DFT results

1. Ca2Cu4AsP3 (P-4m2): r2SCAN meta-GGA main component Vzz of the EFG tensor at Ca 1.02 ×10²¹ V/m², (Vxx − Vyy)/Vzz at the Ca site 0.03, absolute value of eQV_zz/h at the calcium nucleus 1.01 MHz, highest-frequency Ca NQR line 0.216 MHz, main component Vzz of the EFG tensor at As -19.3 ×10²¹ V/m², (Vxx − Vyy)/Vzz at the As site 0.00
2. Ru2I3Cl3 (Pm): HSE06 hybrid DFT theoretical min. direct gap 0.89 eV, theoretical SOC-corrected band gap 0.79 eV, theoretical minimum vertical band gap in the presence of SOC 0.87 eV
3. LiMgAlH6 (P321): r2SCAN meta-GGA mean Li Bader volume 3.4 Å3, mean Mg Bader volume 5.9 Å3, mean Al Bader volume 4.4 Å3, mean H Bader volume 10.9 Å3
4. Zn2LiNaBr6 (C2/c): r2SCAN+rVV10 formation energy per atom -1.29 eV atom⁻¹
5. IrLaGe (P63/mmc), 193Ir Mössbauer effect: r2SCAN meta-GGA isomer shift at Ir nuclei with respect to a metallic Ir absorber 0.91 mm/s
6. ZnNiTiO9P2 (Pnma): r2SCAN+U formation energy per atom -2.40 eV atom⁻¹
7. FrKNaBi (P-3m1): r2SCAN+rVV10 shifted to the HSE06 gap ordinary refractive index at 589 nm 2.82, real part of the refractive index for E ∥ c at 589 nm 3.09
8. Rb6GeCl8 (R-3): r2SCAN with spin–orbit coupling valence-band spin-splitting energy 0.00 meV, valence-band spin-splitting strength αv 0.00 eV Å, ΔSO (conduction band) 0.17 eV, CB spin splitting 0.00 meV, spin-splitting parameter α of the conduction band 0.00 eV Å
9. CrBa5N5 (C2/m): r2SCAN+rVV10 linear pressure coefficient of Eg 1.6 meV/GPa, theoretical slope of Eg versus the natural logarithm of volume -0.06 eV, theoretical V(∂Eg^dir/∂V) -0.07 eV, hydrostatic bulk modulus 35.8 GPa
10. Ba2RhZn3Ge4 (P-4m2): r2SCAN meta-GGA mean Ba Bader volume 25.1 Å3, mean Rh Bader volume 21.6 Å3, mean Zn Bader volume 16.8 Å3, mean Ge Bader volume 22.7 Å3
11. Al9TiSc2 (P4/mmm): r2SCAN meta-GGA average Bader charge of Sc 1.25 e, average Bader charge of Ti 0.91 e, average Bader charge of Al -0.38 e
12. Sr7Br2Cl12 (P-6): r2SCAN+rVV10 hole effective mass in the ab plane 9.8 mₑ, hole effective mass along [001] 4.9 mₑ
13. Ir12LaB6 (R-3m): r2SCAN meta-GGA N(EF) with SOC 0.67 per eV per atom, E_coh with spin-orbit coupling 6.51 eV atom⁻¹
14. BiAu2Ag (P4/mmm): r2SCAN meta-GGA N_4d(EF) of Ag in states/(eV·Ag atom) 0.044, N_5d(EF) of Au in states/(eV·Au atom) 0.073, N_6s(EF) of Bi in states/(eV·Bi atom) 0.027, N_6p(EF) of Bi in states/(eV·Bi atom) 0.54
15. AlAu2Ag5 (Pbam): r2SCAN meta-GGA mean atomic volume 17.0 Å³/atom
16. Zn3MnO4 (Pmn21): r2SCAN+U site-projected magnetic moment of Mn 4.06 Bohr magnetons